compound & case & theory & remark & result \\
\hline
adsorbate-free monoclinic ZrO$_2$(001) surface & ordered monolayer of the amine C6H7N (R-NH2 → RNH2*, R = phenyl), coverage 3.73 molecules nm⁻², 1 per surface cell & optB88-vdW on rev-vdW-DF2 geometries & this kind of calculation missed its lab check; such changes were mostly too negative; the surface may rebuild to a lower form & work function shift relative to the uncoated surface, from the vacuum potential step in the absence of band bending -1.68 eV \\
pristine Ir(111) & ordered monolayer of the phosphonic acid C10H6F17O3P (R-PO(OH)2 → RPO3H* + ½ H2, R = 1H,1H,2H,2H-perfluorodecyl), coverage 3.14 molecules nm⁻², 2 per surface cell & rev-vdW-DF2 & this kind of calculation missed its lab check; such changes were mostly too negative & work function shift relative to the uncoated surface -0.33 eV \\
hexagonal 4H-SiC(0001) with one OH per top-layer Si & ordered monolayer of the aminosilane C15H33NSi (O-H* + R-SiMe2(NMe2) → O-SiMe2R* + HNMe2, R = undec-10-enyl), coverage 2.04 molecules nm⁻², 1 per surface cell & r2SCAN+rVV10 on rev-vdW-DF2 geometries & this kind of calculation missed its lab check; on the hexagonally stacked one of this polytype's two terraces; such changes were mostly too negative; the uncoated slab has two close forms, which differ in work function; the reference surface relaxed to a lower form & work function shift relative to the uncoated surface, from the vacuum potential step in the absence of band bending -0.29 eV \\
α-quartz SiO2(0001) with 9.7 geminal silanols per nm² & ordered monolayer of the aminosilane C10H16F9NSi (O-H* + R-SiMe2(NMe2) → O-SiMe2R* + HNMe2, R = 1H,1H,2H,2H-perfluorohexyl), 2.44 molecules per nm², 2 per cell & rev-vdW-DF2 & this kind of calculation missed its lab check; such changes were mostly too negative & work function shift relative to the uncoated surface, from the vacuum potential step in the absence of band bending -0.03 eV \\